DFT results

1. Zn2SCl2 in P-3m1: PET-OMat-S+D3(BJ) (machine-learned potential) isotropic shear modulus μ (Hill approximation) 20.56 GPa, VRH Young's modulus 52.41 GPa, elastic stiffness c11 102.1 GPa, elastic stiffness c12 36.56 GPa, elastic stiffness c13 14.86 GPa, elastic stiffness c33 46.51 GPa